## Ta$_2$MnFe in Fm$\bar{3}$m, no. 225, (110) surface plane, 4.3 Å film
mBEEF results
net magnetization: 0.6 Bohr magnetons per atom

## Sc5Ru4In in P4/mmm, (101) surface, 12.6 Å film
DFT (PBEsol) results
workfunction: 3.7 eV

## RuCoCu$_2$ in P4/mmm, no. 123
DFT (r2SCAN) results
DOS near E$_F$ (about ±0.2 eV): 0.661 states/eV per atom
mean magnitude of the group velocity on the Fermi surface: 3.830 10⁵ m/s
spin polarization near the Fermi level: 7.99 %
maximum local spin moment: 2.028 μ_B

## CaAu$_4$Ag$_2$ in I4/mmm, no. 139, (101) surface plane, 12.8 Å film
rev-vdW-DF2 results
DOS near E$_F$ (about ±0.2 eV): 0.311 states/eV per atom

## Pt4Cu3Al in C2/m
hybrid DFT (HSE06) results
computed electronic band gap: 0.0 eV

## YTaGe in P4/nmm, no. 129, In on the Ge site ($\mathrm{In_{Ge}}$), 1 in 8
r2SCAN+SOC results
DOS near E$_F$ (about ±0.4 eV): 0.696 states/eV per atom

## Ag2NiGaF8 in Cmmm, (010) surface, 11.1 Å film
PBEsol+DMFT results
max. long-lived d moment (PM state): 1.902 μ_B
max. instantaneous d moment: 1.928 μ_B

## CuBiO$_3$ in P2$_1$/c, no. 14, (001) surface plane, 12.6 Å film
PBEsol+U results
computed electronic band gap: 0.6 eV

## Zn2In2PNO2 in Pm
SCAN+rVV10 results
remark: doubtful: it includes the strain energy of another functional's geometry
enthalpy of formation: -0.8 eV per atom

## L12 TiCo3 in Pm-3m
optB88-vdW results
DOS near E$_F$ (about ±0.4 eV): 1.375 states/eV per atom
spin polarization near the Fermi level: -0.38 %
maximum local spin moment: 0.006 μ_B

## CaY$_2$O$_2$ in I4/mmm, no. 139, (100) surface plane, 5.8 Å film
DFT (PBEsol) results
workfunction: 2.5 eV

## Pd$_6$Ge$_2$As in P31m, no. 157, Al on the Ge site ($\mathrm{Al_{Ge}}$), 1 in 12
DFT (r2SCAN) results
remark: doubtful
DOS near E$_F$ (about ±0.4 eV): 0.238 states/eV per atom